First-principles data

Hf$_{4}$NbS$_{8}$Te$_{2}$ [P3m1], uniaxially strained by +2% along [11$\bar{2}$0] | rVV10 | V/N: 24.0 A^3/atom